Simulation summary

At the LAK level, Al1 Au2 Hf3 (Fd3̄m) (r2SCAN structure) shows a ballistic conductance per unit area across the (001) plane of 0.268 ×10¹⁵ S/m², a ballistic conductance per unit area across the (110) plane of 0.271 ×10¹⁵ S/m² and a ballistic conductance per unit area across the (111) plane of 0.269 ×10¹⁵ S/m².

At the r2SCAN-D4//ωB97X-D3(BJ) level, the gas-phase bond fission of COF₂ yielding CF₂ + O (remark: not checked against measurements) shows a ΔE_diss(0 K) of 6.98 eV.

At the optB88-vdW//rev-vdW-DF2 level, CH₂CO adsorbed on Si-terminated MnP-type RhSi(011) (axes b < a < c) (remark: the same calculation in rev-vdW-DF2 missed its lab check) shows a surface binding energy of the adsorbate, Eb (negative if bound) of -1.63 eV and a ΔE_form with CH₄, H₂O and H₂ gases as the energy reference of 2.15 eV.

At the r2SCAN level, Y-substituted wurtzite Al₀.₆₇Sc₀.₃₃N (8.33% cation-site substitution) ((0001) film at 0% biaxial strain, one quasi-random Al28Sc16Y4N48 cell) (remark: not checked against measurements) shows an open-circuit longitudinal sound velocity along the c axis of 8.32 km s⁻¹.

At the r2SCAN level, a-InGaZnO (In:Ga:Zn = 1:3:6) with one O atom replaced by F (at an O site originally bonded to Ga at 1.83 Å, Zn at 2.04 Å, In at 2.13 Å) (remark: a learned potential made the glass; not checked against measurements; one site in one model) shows an incorporation energy of ½F₂ into the O vacancy (initial charge 0, final charge +1, Fermi energy at the CBM, negative if exothermic) of -4.77 eV and an incorporation energy of ½F₂ into the O vacancy (initial charge +2, final charge +1, Fermi energy at the CBM, negative if exothermic) of -4.39 eV.

According to PBEsol on rescaled r2SCAN geometries, a free-standing 0.64 nm thick (001) film of TiSi2 (Fddd) (with a the shortest axis and c the longest, 3 atomic layers, with 5.1 O atoms/nm² adsorbed in an ordered layer on the top face, 300 K, current along [100]) (remark: not checked against measurements) has a ballistic conductance per unit width at E − EF = -0.2 eV of 2.90 G₀/nm, a ballistic conductance per unit width at E − EF = -0.1 eV of 2.64 G₀/nm, a ballistic conductance per unit width at E − EF = +0.1 eV of 2.95 G₀/nm and a ballistic conductance per unit width at E − EF = +0.2 eV of 3.80 G₀/nm.

According to LAK, LaCu2Ge2 (I4/mmm) (r2SCAN structure) has a ballistic conductance per unit area across the (001) plane of 0.498 ×10¹⁵ S/m², a ballistic conductance per unit area across the (100) plane of 0.457 ×10¹⁵ S/m², a ballistic conductance per unit area across the (110) plane of 0.435 ×10¹⁵ S/m², a ballistic conductance per unit area across the (101) plane of 0.471 ×10¹⁵ S/m² and a ballistic conductance per unit area across the (111) plane of 0.448 ×10¹⁵ S/m².

According to LAK on r2SCAN geometries, an O atom (bonded to 4 In; 3.05 Å from the defect) at an O vacancy holding one H (charge +1; as H on metal; the missing O was bonded to 3 In; nearest metals In at 2.0 Å, In at 2.3 Å, In at 2.4 Å, In at 3.1 Å and In at 3.6 Å) in amorphous phase of In-Ga-Zn-O with 10:1:1 cation stoichiometry (remark: such values missed their lab check; a learned potential made the glass) has a ¹⁷O C_Q of 1.43 MHz.

At the r2SCAN level, Nb solute at the bcc Mo Σ5 (001) twist grain boundary (one solute atom per 0.99 nm²) (remark: not checked against measurements) shows a free surface segregation energy E_seg (bulk Mo substitutional reference, most stable site on either fracture surface, exothermic negative) of -0.16 eV.

According to r2SCAN with HSE06 band edges, interstitial Mg in HfZrO4 (P-1) (an ordered alloy) (remark: the carriers may be the host's own; a lower state may be missing; the host's gap may be too narrow; the carriers probably lie mostly on the host's atoms) has a transition level ε(2+/1+) measured from the VBM of 4.64 eV and a transition level ε(2+/1+) measured down from the CBM of 0.74 eV.

At the B2GP-PLYP-D3(BJ)//ωB97X-D3(BJ) level, gaseous InH(NMe3) (name: hydrido(trimethylamine)indium) (remark: not checked against measurements; the ion is at best metastable) shows a vertical detachment energy of the anion (weakly bound fragments) of 0.29 eV.

At the HISS + transition-state theory with a kT/h prefactor level, an O vacancy near the interface of amorphous HfO2 on amorphous InGaZn4O7 (2.0 Å into the amorphous InGaZn4O7 from interface 2, total charge +2, reaction: H in the O vacancy + H on a nearby anion → the vacancy + H2) (remark: one path at one site in one model; the H2 is bound to the site; not checked against measurements) shows a lg(kf/s⁻¹), ZPE-corrected, at 125 °C of -8.6, a lg(kf/s⁻¹), ZPE-corrected, at 400 °C of 0.4, a log10 of the ZPE-corrected reverse rate constant in s⁻¹ at 125 °C of 3.7 and a log10 of the ZPE-corrected reverse rate constant in s⁻¹ at 400 °C of 7.7.

At the CCSD(T)//PBE0-D3(BJ) level, the gas-phase reaction Ga(SMe)3 → Ga(SMe)2 + SMe (remark: not checked against measurements) shows a BDE_298 of 330.2 kJ/mol.

According to LDA, rutile-phase TiO₂ ((100) film at +3% biaxial strain, space group Pnn2, the ideal rutile cell's axes) (remark: the same calculation in PBEsol on the r2SCAN+rVV10 structure missed its lab check) has a high-frequency dielectric constant along a of 7.21, a high-frequency relative permittivity ε∞ in the b direction of 7.72 and a high-frequency dielectric constant along c of 8.48.

At the optB88-vdW//r2SCAN+rVV10 level, the reaction [C4H9S]* + Zr(NMe2)4 → NMe2* + [C4H9S]Zr(NMe2)3 (Zr(NMe2)4 = tetrakis(dimethylamido)zirconium) at a full inhibitor layer of butanethiol (bound by BuSH → C4H9S* + ½ H2; 5.6 per nm²), less one molecule per cell, on pristine (100) surface of TiN (1.78 nm² cell) (remark: not checked against measurements; a higher saddle may lie on the way; from a constrained structure, not a true saddle; its electronic state is in doubt; the reference layer relaxed to a lower form) shows an activation energy Ea referenced to the adsorbed state of 3.39 eV.

At the r2SCAN level, an O atom (bonded to 2 Ga and 1 Zn; 3.12 Å from the defect) at interstitial H (charge +1; as a hydroxyl; nearest metals Ga at 2.3 Å, Ga at 2.5 Å, Ga at 2.6 Å, In at 2.7 Å and In at 3.5 Å) in amorphous phase of In-Ga-Zn-O with 2:2:1 cation stoichiometry (remark: such values missed their lab check; a learned potential made the glass; includes a lasting rearrangement of the glass; the sign means little, as η is near 1) shows a ¹⁷O C_Q of 4.35 MHz and an EFG asymmetry parameter η of 0.93.